Computed values

Y2Co2Zn (space group P4/mbm), point defect Ga_{Zn}, on 1 of 6 sublattice sites | DFT-PBEsol (remark: doubtful: the cells may be in different spin or electronic states, so their differences needn't come from the stated change) | substitutional energy: -0.66 eV
ordered BaIn2.5Ga1.5 (space group C222), point defect Al_{In} (site 2 of 4), on 1 of 15 sublattice sites | DFT-HSE06 | substitutional energy: 0.30 eV
Mn2Fe4PdNi5 (space group P2/m), point defect Co_{Mn}, on 1 of 4 sublattice sites | DFT-PBEsol | substitutional energy: -0.26 eV
Zr6AuSn (space group Pm-3), Bi substituting for Sn, 1 in 4 | DFT-PBEsol | substitutional energy: 0.66 eV
chalcopyrite CuGaSe2 (space group I-42d), point defect Te_{Ga}, on 1 of 8 sublattice sites | PET-OMat-S+D3(BJ) (machine-learned potential) | substitutional energy: 2.65 eV
TiBi4 (space group C2/c), point defect Sc_{Ti}, on 1 of 6 sublattice sites | DFT-PBEsol | substitutional energy: -0.10 eV
Ca3Ir2Si4 (space group C2/m), point defect Sr_{Ca} (8-fold site), on 1 of 9 sublattice sites | DFT-PBEsol | substitutional energy: 0.04 eV
α-cristobalite GeO2, point defect Pd_{Ge}, on 1 of 8 sublattice sites | DFT-r2SCAN | substitutional energy: 6.89 eV
YScCu2Ga2 (space group P-3m1), point defect Zr_{Sc}, on 1 of 6 sublattice sites | DFT-r2SCAN | substitutional energy: 0.26 eV
laitakarite (Bi4Se3), point defect Te_{Se} (3-fold site), on 1 of 12 sublattice sites | rVV10 | substitutional energy: 0.27 eV
MgIrP (space group P21/c), point defect Pt_{Ir}, on 1 of 8 sublattice sites | DFT-r2SCAN | substitutional energy: 0.10 eV
SrPd2GaSi (space group P4/nmm), point defect Sb_{Si}, on 1 of 8 sublattice sites | r²SCAN+rVV10+SOC (remark: doubtful: it includes the strain energy of another functional's geometry) | substitutional energy: -0.19 eV
Y5ScSb6 (space group C2/m), point defect Sn_{Sb} (site 2 of 2), on 1 of 18 sublattice sites | BLYP (remark: doubtful: it includes the strain energy of another functional's geometry) | substitutional energy: 1.39 eV
ZrCoNiSn (space group F-43m), point defect Pd_{Co}, on 1 of 8 sublattice sites | DFT-PBEsol | substitutional energy: -0.67 eV
CaGa4O7 (space group C2/c), point defect Se_{O} (site 1 of 4), on 1 of 14 sublattice sites | DFT (LDA) (remark: doubtful: it includes the strain energy of another functional's geometry) | substitutional energy: 4.31 eV
Rh4CuZnGa2 (space group P4/mmm), point defect Pb_{Ga} (site 2 of 2), on 1 of 8 sublattice sites | DFT-HSE06 (remark: doubtful: it includes the strain energy of another functional's geometry) | substitutional energy: 1.58 eV
Ta2V3Ni (space group R-3m), point defect Mo_{Ta}, on 1 of 8 sublattice sites | optB88-vdW (remark: doubtful: it includes the strain energy of another functional's geometry) | substitutional energy: 0.37 eV
Pd5Cu5B2 (space group F-43m), point defect C_{B}, on 1 of 4 sublattice sites | MACE-MPA-0 (machine-learned potential) | substitutional energy: 2.27 eV
Nb2Pd (space group P4/nmm), vanadium substituting for Nb (next to 13 Nb and 1 Pd), on 1 of 16 sublattice sites | rev-vdW-DF2 (remark: doubtful: it includes the strain energy of another functional's geometry) | substitutional energy: 0.26 eV
wurtz-stannite Cu2CdSiS4, point defect Pt_{Cd}, on 1 of 4 sublattice sites | PET-OMAD-S (machine-learned potential) | substitutional energy: 1.96 eV
In4Ga4Se7Te (space group P1), point defect Zn_{In} (site 1 of 4), on 1 of 8 sublattice sites | rVV10 | substitutional energy: 0.31 eV
SrPdAg4 (space group F-43m), point defect La_{Sr}, on 1 of 4 sublattice sites | DFT-PBEsol | substitutional energy: -0.73 eV
AgInSe2 (space group R-3m), Au substituting for In, 1 in 7 | DFT-r2SCAN | substitutional energy: 1.66 eV
ScNi2Al3 (space group P63/mmc), Zn substituting for Ni, 1 in 16 | r²SCAN-L (remark: doubtful: it includes the strain energy of another functional's geometry) | substitutional energy: 1.22 eV